Calculations on intermetallic Ta2Re4Fe6Os (#166) with r2SCAN meta-GGA yield a shear modulus of 105 GPa and a Young's modulus of 274 GPa.

With r2SCAN meta-GGA, we obtain for Mg3Co2F12 (P-421m) a shear modulus of 38 GPa and a Young's modulus of 99 GPa.

Calculations on Cs5Na24 (I-43m) with r2SCAN meta-GGA yield a shear modulus of 2 GPa and a Young's modulus of 5 GPa.

With r2SCAN meta-GGA, we obtain for vanadium tungsten antimonide (VW4Sb) (#129) a shear modulus of 50 GPa and a Young's modulus of 130 GPa.

With r2SCAN+rVV10, we obtain for intermetallic SrLa2Bi3 (#164) a shear modulus of 16 GPa and a Young's modulus of 44 GPa.

Calculations on rock-salt manganese(II) oxide (#225) with r2SCAN+U yield a shear modulus of 68 GPa and a Young's modulus of 179 GPa. Measurements on it find a shear modulus of 68.49 GPa (rock salt, single crystal, 296 K, Hill average from single-crystal constants, ultrasonic pulse) and a Young's modulus of 173 GPa (cubic, polycrystal, 293 K, isotropic average from single-crystal data).

Calculations on La4CuGaAs2F2 (#194) with r2SCAN meta-GGA yield a shear modulus of 33 GPa and a Young's modulus of 87 GPa.

With r2SCAN+rVV10, we obtain for stannite-type copper magnesium tin selenide a shear modulus of 22 GPa and a Young's modulus of 58 GPa.

With r2SCAN meta-GGA, we obtain for LiLu15Ti7WO40 (#1) a shear modulus of 52 GPa and a Young's modulus of 137 GPa.

With r2SCAN meta-GGA, we obtain for gadolinium oxide (#166) a shear modulus of 32 GPa and a Young's modulus of 90 GPa. As measured, Gd2O3 (monoclinic, C2/m) has a shear modulus of 58 GPa (polycrystal, 293 K, zero porosity, read from graph). As measured, Gd2O3 (phase not stated) has a Young's modulus of 124 GPa (ceramic, containing about 2% Tb, sintered at 1500 C).

Calculations on CsTa6Si6N15 (#189) with r2SCAN meta-GGA yield a shear modulus of 57 GPa and a Young's modulus of 149 GPa.

With r2SCAN meta-GGA, we obtain for tin niobium oxide (SnNbO4) (#8) a shear modulus of 61 GPa and a Young's modulus of 161 GPa.